Task: estimate the PBE result for tetragonal SrCu₂O₂ (space group #141) (-1% biaxial strain parallel to (110)).
Answer: strain-induced change in total energy 1.347 meV per atom and half-trace of the in-plane stress tensor (compression negative) -1.343 GPa

Task: estimate the MACE-MPA-0 (machine-learned potential) result for monoclinic Ag₂In (space group #8) (+2.4% biaxial strain parallel to (001)) (remark: doubtful).
Answer: strain-induced change in total energy -19.43 meV per atom and half-trace of the in-plane stress tensor (compression negative) -0.515 GPa

Q: What does rev-vdW-DF2 give for In3GaP2As2 (space group P-4m2) (+4.5% shear strain between [100] and [001])?
A: The strain-induced change in total energy is 6.242 meV per atom and the shear stress τ is 1.743 GPa.

Task: estimate the PET-MAD-S 1.6+D3(BJ) (machine-learned potential) result for hexagonal ordered W₀.₇₅Mo₀.₂₅S₂ (space group #187) (-4.5% biaxial strain parallel to (0001)).
Answer: strain-induced change in total energy 73.02 meV per atom and half-trace of the in-plane stress tensor (compression negative) -14.98 GPa